Simulation summary

Task: estimate the r²SCAN result for Sr2TaNbF14 (Pm) (+1.5% biaxial strain in the (001) plane, other dimensions held).
Answer: average nearest-neighbor distance ⟨d_NN⟩ 2.017 Å, shortest center-to-vertex distance in the Ta coordination polyhedron 1.918 Å and d_max from Ta to its first coordination shell 2.016 Å

Task: estimate the GGA-PBEsol result for Ti6Zn2C (P4/mmm).
Answer: average volume per atom 15 A^3/atom

Q: What does r2SCAN+D3(BJ) give for CaN2Cl2 (C2/m) (+2.4% biaxial strain in the (001) plane, other dimensions held) (remark: without LO-TO splitting)?
A: The ω_max(Γ) is 2411 cm⁻¹.

Q: What does rVV10 give for Y4Se3SCl4 (Fmm2)?
A: The G_H is 14.68 GPa, the E_Hill is 37.97 GPa, the ω_max(Γ) of the simulation cell is 270.7 cm⁻¹, the excess enthalpy over a mechanical mixture of Pmmn YSCl and Pmmn YSeCl is 3.517 meV/atom and the Voigt-Reuss-Hill Poisson ratio ν_VRH is 0.293.

Q: What does GW (G0W0 from PBE) give for CsHf2N3 (P-3m1)?
A: The calculated minimum direct band gap is 2.589 eV.

Q: What does r²SCAN give for BaRuAs (P4/nmm)?
A: The bulk resistivity at room temperature is 57 micro-ohm cm.

Q: What does EAM (force field) give for Ta3Mo2Co (P4/mmm)?
A: The C44 is 88.72 GPa, the Voigt-Reuss-Hill Poisson ratio ν_VRH is 0.334, the polycrystalline longitudinal elastic wave velocity v_l is 4.623 km/s, the transverse wave speed c_T in a polycrystalline solid is 2.306 km/s and the θ_D from elastic constants is 305.5 K.

Q: What does SevenNet-l3i5+D3(BJ) (machine-learned potential) give for CsRb3Se2 (P-4m2)?
A: The E_f is -1.1 eV per atom.

Q: What does HISS give for Mo4SiCN2 (Pmm2)?
A: The average volume per atom is 11 A^3/atom.

Task: estimate the GGA-PBEsol result for Cs2HgGeS4 (C2) (remark: without LO-TO splitting).
Answer: ω_max(Γ) 388 cm⁻¹

Task: estimate the TASK result for ZnMoN2 (P63/mmc) (+0.5% isotropic strain within the (0001) plane).
Answer: calculated VBM–CBM gap 0.6 eV

Task: estimate the MACE-MPA-0 (machine-learned potential) result for SnZrSiGeO7 (P1).
Answer: G_H 49.62 GPa, E_Hill 127.4 GPa, Voigt-Reuss-Hill Poisson ratio ν_VRH 0.284, polycrystalline longitudinal elastic wave velocity v_l 5.957 km/s, transverse wave speed c_T in a polycrystalline solid 3.273 km/s and θ_D from elastic constants 453.1 K

Task: estimate the r²SCAN result for CuSnBi (P63mc) (pressurized to 1 GPa).
Answer: wavenumber of the lowest-lying optical phonon at the Brillouin zone centre (negative if imaginary) 31.12 cm⁻¹

Task: estimate the GGA-PBEsol result for MgCd2S3 (I-4m2) (+1% strain applied along the [001] axis) (remark: without LO-TO splitting).
Answer: ω_max(Γ) 349 cm⁻¹

Q: What does HSE give for Ta3Rh5 (Cmmm) (-0.8% isotropic strain within the (001) plane)?
A: The calculated VBM–CBM gap is 0.0 eV.

Q: What does MACE-MPA-0 (machine-learned potential) give for Ru5Ag3 (Amm2)?
A: The average volume per atom is 15 A^3/atom.